Crystal	System	Method	Remark	Result
hydrogen-passivated Si0.5Ge0.5(100)-2×1 surface with a single H bonded to every dimer atom	etch step (*Si)Ge(OH)3 + H2O(g) → *SiH + Ge(OH)4(g) (H2O breaking the last Ge-Si back bond; once the site has reacted with 2 H2O), reaction site: Ge, initial bonds to O: 1.78, 1.79 and 1.80 Å, to Si: 2.39 Å, bond broken: 2.39 Å, cell area: 1.22 nm²	HSE06-D3(BJ)//r2SCAN+rVV10 with a CCSD(T) cluster correction	r2SCAN+rVV10 missed its lab check on barriers; a lower path may exist; one random arrangement of the alloy	activation barrier relative to the adsorbed reactants 2.19 eV; transition-state energy relative to the separated reactants 1.77 eV
bare monoclinic WO3(001)	band of the antisymmetric Mo-O stretch of O bonded to Mo and W (mixed with the W-O stretch of O bonded to Mo and W; one mode per cell) at the reacting site after the step MoO2Cl2 → MoO2Cl* + Cl*, 1.1 nm² cell	GGA-PBEsol	such values missed their lab check in r2SCAN+rVV10; the product may have lower forms; less sure, as it couples to atoms that were held	harmonic vibrational wavenumber ν̃ 780 1/cm
the aqueous equilibrium [MoO3(OH)]⁻ + C7H6O3 ⇌ [MoO2(C7H4O3)(OH)(H2O)]⁻	ligand, in any protonation state: salicylate	ωB97M-V/SMD//B3LYP-D4 with 12 explicit outer waters plus a DLPNO-CCSD(T) correction found without them	not checked against measurements, and ωB97M-V/SMD's mean absolute error on binding constants is 2.5 log units	base-10 logarithm of the equilibrium constant at 25 °C 1.3
(111) surface of BaF2	reaction Ba(HCOO)* + F* + HCOOH(g) → Ba(HCOO)2* + HF(g) at a top Ba atom (originally bonded to 7 F), 1.48 nm² supercell	r2SCAN+rVV10	not checked against measurements	energy change on ligand uptake 0.15 eV
cubic diamond (carbon)	Li substitutional, q = +1, 2S = 2, with off-center relaxation of Li	HSE06 (partly with r2SCAN force constants) + T-matrix	not checked against measurements; leaves out scattering by the defect's spin or reorientation; from a small supercell, whose images affect the defect strongly; rough, as a distortion around the defect is nearly unstable	ν_res, lowest resonant scattering frequency of phonons, sharp or broad, from phase shifts 6.3 THz
nitrogen substituting for oxygen near the interface of amorphous HfO2 on amorphous InGaZn4O7	d = 0.7 Å from interface 2 into a-HfO2, local coordination 3 × Hf	HSE	one site in one model	net spin magnetic moment in charge state -1 0.00 μB; d_min of the N atom (bond to Zn, q = -1) 2.069 Å; Q(N) from IAO analysis, charge state -1 -1.07 e
fluorinated hexagonal (wurtzite) ZnO(10-10) with a surface F density of 11.9 nm⁻²	surface Zn atom (bonded to 2 O and 3 F; 2.5 Å below the adsorbate-free surface's top heavy atom) beside reacted InMe3 (split into C2H6In (on F and O) and CH3 (on Zn)), surface concentration Γ = 0.75 nm⁻²	HSE06 ΔSCF on r2SCAN+rVV10 geometries	its lab check passed, but had no case like this; the surface is metastable, as it has a lower form; its calibration, in a metal, may not carry over; other products may be lower	Zn 2p3/2 binding energy (referenced to the vacuum level of the adsorbate-free surface, calibrated to one measured line) 1028.70 eV
bare Ta(110) surface	ordered monolayer of the carboxylic acid C13H10O2 (R-COOH → RCOO* + ½ H2, R = biphenyl-4-yl), 4.35 × 10¹⁴ molecules/cm², 2 per cell	rev-vdW-DF2	this kind of calculation missed its lab check; such tilts were far too large; a carboxylate has bent over, and binds through its carbon too	mean θ_tilt (tail axis to surface normal) 16.5 °